- amorphous Al2O3 with 7.2 F per nm², surface Al atom (bonded to F and 3 O; 1.6 Å below the adsorbate-free surface's top heavy atom) beside intact adsorbed ClF3, coverage 0.90 per nm²: r²SCAN ΔSCF on r²SCAN+rVV10 geometries (remark: its lab check passed, but had no case like this; one small patch, and a learned potential made the glass; the surface is metastable, as it has a lower form; partly dissociated, with a bond stretched by over 18%; its calibration, in a metal, may not carry over; a bond of the surface opens) aluminum 2p3/2 ionisation energy referred to the adsorbate-free surface's vacuum level after calibration against a single measured line 81.07 eV